- Rb<sub>3</sub>AcAs<sub>2</sub>O<sub>8</sub> (P-3m1): r²SCAN electron mass (in the ab plane) 0.44 m_e, electron mass (along c) 0.42 m_e